With DFT-PBE, we obtain for CsNaTe (space group P4/nmm) a net magnetic moment of 0.00 μB/atom.
With r2SCAN+rVV10, we obtain for La₂(CN₂)NCl (space group Cmmm) a net magnetic moment of 0.00 μB/atom.
With PBE0, we obtain for Sc₂O₂(SO₄) (space group C222) a net magnetic moment of 0.00 μB/atom.
With r2SCAN+U, we obtain for Li₃Ni₅O₈ (space group R3̄m) (remark: the magnetic order is undecided) a net magnetic moment of 0.19 μB/atom.
With DFT-r2SCAN, we obtain for InTaO₃ (space group R3̄) a net magnetic moment of 0.00 μB/atom.
Calculations on Lu4IrAu3 (space group Im-3m) with DFT-r2SCAN yield a net magnetic moment of 0.00 μB/atom.
As measured, CrVF5 (C2/c) has a saturation moment per atom of 0.123 μB. With r2SCAN+rVV10, we obtain for CrVF5 (space group C2/c) a net magnetic moment of 0.00 μB/atom.
Calculations on MoRe2Se4 (space group P-1) with DFT-r2SCAN yield a net magnetic moment of 0.00 μB/atom.
With DFT-r2SCAN, we obtain for PdPtBe (space group Cmcm) a net magnetic moment of 0.00 μB/atom.
Calculations on WMoO₆ (space group R3m) with DFT-HSE06 yield a net magnetic moment of 0.00 μB/atom.
With DFT-PBE, we obtain for Zn₂AlSi₂N₅ (space group C222₁) a net magnetic moment of 0.00 μB/atom.
Calculations on BeCo₂OF₄ (space group I4₁/amd) with r2SCAN+U yield a net magnetic moment of 0.00 μB/atom.
With r2SCAN+rVV10, we obtain for NaAl₂F₇ (space group Pmmn) a net magnetic moment of 0.00 μB/atom.
Calculations on Rh3Sb2S2 (space group I213) with DFT-r2SCAN yield a net magnetic moment of 0.00 μB/atom.
With DFT-PBE, we obtain for BaZr(BO₃)₂ (space group R3̄c) a net magnetic moment of 0.00 μB/atom.
With r2SCAN+U, we obtain for V₂SiO₄ (space group Fddd) a net magnetic moment of 0.00 μB/atom.
Calculations on kesterite Cu₂CdGeS₄ (space group I4̄) with DFT-r2SCAN yield a net magnetic moment of 0.00 μB/atom.
With DFT-HSE06, we obtain for Sr₂BeF₆ (space group P3̄m1) a net magnetic moment of 0.00 μB/atom.
Calculations on Na₂CrO₃ (space group Cmc2₁) with DFT-r2SCAN (remark: the magnetic order is undecided) yield a net magnetic moment of 0.33 μB/atom.
With r2SCAN+U, we obtain for NdMnReO6 (space group P21) (remark: 4f moments left out) a net magnetic moment of 0.00 μB/atom.
With DFT-r2SCAN, we obtain for PdBr₂ (space group Pnnm) a net magnetic moment of 0.00 μB/atom.
With r2SCAN+rVV10, we obtain for LiF (space group P6₃/mmc) a net magnetic moment of 0.00 μB/atom.
With DFT-r2SCAN, we obtain for Y₆NiAl₂ (space group Cm) a net magnetic moment of 0.00 μB/atom.
Calculations on Na2Zn (space group I4/mmm) with DFT-r2SCAN yield a net magnetic moment of 0.00 μB/atom.